Calculated properties

According to r²SCAN, vacancy-mediated nitrogen diffusion on the oxygen sublattice in HfSiO4 (I41/amd) (zircon-type, q = +1) (remark: In r2SCAN a form with the empty site further from the guest, or the host further rearranged, lies up to 0.4 eV below the lowest compact form) has a migration barrier (along [1 0 0]) of 2.16 eV, a top of the highest hop in which the guest moves of 2.11 eV and a upper bound on the migration barrier (in all three dimensions) of 2.62 eV. According to r²SCAN, Ti migration by the interstitial mechanism in BAs (zinc-blende, charge +1, unpaired electrons: 3) (remark: If the spin changes on the way, to 1 unpaired electrons, the barrier in r2SCAN could be as low as 2.75 eV; If the spin changes on the way, to 1 unpaired electrons, the barrier in HSE06 could be as low as 2.76 eV; this method missed its lab check) has a migration barrier (in all three dimensions) of 3.35 eV. According to RPA+ on r²SCAN's orbitals, calcium hopping between interstitial positions in SiC (3C, q = +2) (remark: this method missed its lab check) has a migration barrier (in all three dimensions) of 1.26 eV. According to r²SCAN, Ni migration by the interstitial mechanism in BeO (P63mc) (wurtzite, charge 0) has a migration barrier (within the (0 0 1) plane) of 0.45 eV and a upper bound on the migration barrier (in all three dimensions) of 1.39 eV. According to HSE06 on a learned potential's paths, vacancy-mediated antimony self-diffusion in Sb2Se2S (R-3m) (ion charge: 3, path: the easiest) has a migration barrier of 0.70 eV. At the RPA+ on r²SCAN's orbitals level, vacancy-mediated fluorine self-diffusion in YF3 (orthorhombic, q = +1) (remark: not checked against measurements) shows a migration barrier (one hop, over the shortest distance, 2.51 Å) of 0.13 eV. At the r²SCAN level, nitrogen hopping between interstitial positions in GeO2 (rutile, q = -1) (remark: this method missed its lab check) shows a migration barrier (in all three dimensions) of 2.11 eV. At the HSE06 level, potassium hopping between interstitial positions in ZrO2 (P21/c) (monoclinic, q = +1) shows a migration barrier (along [0 1 0]) of 2.04 eV. At the r²SCAN level, Y migration by the vacancy mechanism in GaP (F-43m) (zinc-blende, on Ga's site, paired with a vacancy of Ga, charge -3) shows a migration barrier (in all three dimensions) of 2.54 eV. According to HSE06, C migration by the interstitial mechanism in YOF (rhombohedral, charge +4) (remark: In r2SCAN a form with the displaced host atom further from the guest, or the host further rearranged, lies up to 0.2 eV below the lowest compact form; In r2SCAN the search met a form with two or more host atoms on other elements' sites, 1.8 eV under the path's top; r2SCAN's value in the smaller cell, where this and the later corrections are taken, differs from the larger cell's by 0.26 eV; this method missed its lab check) has a migration barrier (within the (0 0 1) plane) of 1.35 eV. At the RPA+ on r²SCAN's orbitals level, P migration by the interstitial mechanism in ZnSe (zinc-blende, charge +1) (remark: r2SCAN's gap at that k-point is only 0.15 eV in one structure, and the RPA is unsure at small gaps; this method missed its lab check) shows a migration barrier (in all three dimensions) of 0.84 eV. At the HSE06 level, vacancy-mediated magnesium diffusion on the titanium sublattice in TiO2 (I41/amd) (anatase, q = -6) (remark: The guest and the vacancy have formal charges of one sign, so they may repel, and be kept together only by the definition) shows a migration barrier (along [0 1 0]) of 2.23 eV and a top of the highest hop in which the guest moves of 1.91 eV.